Computed values

orthorhombic Ca5Te4S [Immm, #71], electron carriers by r2SCAN + spin-orbit coupling -> maximum power factor per unit relaxation time (PF/τ) at 300 K 9.2 ×10¹⁰ W/(m K² s), maximum power factor per unit relaxation time (PF/τ) at 600 K 25 ×10¹⁰ W/(m K² s), maximum power factor per unit relaxation time (PF/τ) at 900 K 46 ×10¹⁰ W/(m K² s)
tetragonal AlInMnSe4 [I-4, #82] by r2SCAN+rVV10 (remark: without LO-TO splitting) -> highest-frequency Γ mode without LO–TO splitting 365 1/cm